First-principles data

WFe2B2 in P4/mbm, #127 by r²SCAN → bulk modulus 274 GPa
ZnHf2Zr3Ta2O16 in P-1 by r²SCAN → bulk modulus 207 GPa